{"compound": "Pt₂Pd₇Sr₃", "space_group": "R3̄m, No. 166", "method": "DFT (r2SCAN)", "Pd 4d orbital occupancy per atom": 9.4, "barycentre of the filled part of the Pd 4d band referenced to the Fermi energy [eV]": -2.63, "Pt 5d orbital occupancy per atom": 9.2, "barycentre of the filled part of the Pt 5d band referenced to the Fermi energy [eV]": -2.51}
{"compound": "Np₂Rb₅F₁₂", "space_group": "P1̄, No. 2", "method": "r²SCAN+U", "Rb 4p orbital occupancy per atom": 6.0, "barycentre of the filled part of the Rb 4p band referenced to the Fermi energy [eV]": -11.44, "Np 6d orbital occupancy per atom": 1.1, "barycentre of the filled part of the Np 6d band referenced to the Fermi energy [eV]": -6.16, "Np 5f orbital occupancy per atom": 3.8, "barycentre of the filled part of the Np 5f band referenced to the Fermi energy [eV]": -1.49}